Calculated properties

Ca3Mg3Sb4 in I-43d by a learned potential, which relaxed it where DFT didn't -> volume after relaxation with a machine-learning potential only 28.15 Å³/atom, E_form (relaxed and evaluated with an ML potential) -0.641 eV atom⁻¹, ML-predicted energy above hull at the ML-relaxed geometry 294 meV/atom
YMn2P2 in I4/mmm by a learned potential, which relaxed it where DFT didn't -> volume after relaxation with a machine-learning potential only 14.44 Å³/atom, E_form (relaxed and evaluated with an ML potential) -0.942 eV atom⁻¹, ML-predicted energy above hull at the ML-relaxed geometry 120 meV/atom